First-principles data

α-cristobalite SiO2(101) surface with 4.9 NH2/nm², band of the rock of NH2 bonded to Si (4 modes per cell) at the reacting site after the step N-H* + HfCl4 → N-HfCl3* + HCl, 1.6 nm² cell
functional: DFT (PBEsol)
remark: not checked against measurements; one of several forms of this termination; the product may have lower forms; less sure, as it couples to atoms that were held; rough, from few k-points
infrared intensity (per cell, summed over both in-plane directions): 480 km/mol

a-InGaO (In:Ga = 3:1), O atom (bonded to 1 In and 2 Ga at 1.79 to 2.11 Å), defect-free, quenched sample 3
functional: DFT (r2SCAN)
remark: such values missed their lab check; a learned potential made the glass
quadrupole coupling C_Q of ¹⁷O: 5.04 MHz
field-gradient asymmetry η: 0.14

NiTe (R-3m), r2SCAN structure
functional: LAK
remark: without dispersion, so weakly bound layers or chains may lie too far apart
ballistic conductance per area (across the (0001) plane): 0.469 ×10¹⁵ S/m²
ballistic conductance per area (across the (10-10) plane): 0.696 ×10¹⁵ S/m²
ballistic conductance per area (across the (11-20) plane): 0.683 ×10¹⁵ S/m²
ballistic conductance per area (across the (10-11) plane): 0.686 ×10¹⁵ S/m²

polar o-phase (Pca21) ZrO2 (100) film with 6 layers of metal ions and vacuum on both sides, polar axis c, in-plane lattice relaxed, with areas as cut, bare
functional: r2SCAN on r2SCAN+rVV10 geometries
remark: not checked against measurements
energy of the crystal that it was cut from relative to the bulk monoclinic (P21/c) phase: 50.0 meV per cation